detailed balance with unit sticking on r²SCAN+rVV10//rev-vdW-DF2 run on HCHO adsorbate on Ni-terminated δ-Ni2Si(100) (lattice axes b < a < c) (remark: the same calculation in rev-vdW-DF2 missed its lab check on binding energies) finished: log10 k_des(200 °C) in s⁻¹ = 3.8, log10 k_des(300 °C) in s⁻¹ = 6.0, log10 k_des(400 °C) in s⁻¹ = 7.6